## tetragonal BaTiO3, +1% [001] uniaxial strain
rigid-ion Morse (force field) results
remark: doubtful
energy relative to the unstrained structure: 0.522 meV atom⁻¹
axial stress under uniaxial loading (tensile positive): 1.274 GPa